Calculated properties

LaWN$_3$ [P2$_1$/m] / PET-OMAD-S (machine-learned potential) (remark: doubtful: it relaxed to a cell whose proportions differ from the given one's by over 8%) / volume: 17.6 Å³ per atom
ordered Zr$_3$ZnAl$_{0.5}$In$_{1.5}$ [I4mm] / DFT-PBEsol / computed electronic band gap: 0.00 eV
Ba$_5$In [P4/mmm], -2.4% biaxial strain in the (100) plane / HSE12 (remark: without LO-TO splitting) / maximum zone-center phonon frequency (no LO-TO splitting): 84 cm^-1
MgZrZn [P4/nmm] / DFT-HSE06 / volume: 19.9 Å³ per atom